Computed values

LaYSbBi (R3m, #160), -2% strain applied along the [11-20] axis by PET-MAD-S 1.6 (machine-learned potential) → strain energy 2.355 meV/atom, uniaxial stress (tension positive) -1.103 GPa